{"compound": "D023 MnPd3", "method": "r2SCAN with spin-orbit coupling, self-consistent", "magnetic anisotropy constant K (r²SCAN, self-consistent) [MJ/m³]": 0.38, "magnetocrystalline anisotropy energy per magnetic site in r2SCAN with self-consistent spin-orbit coupling [meV]": 0.142}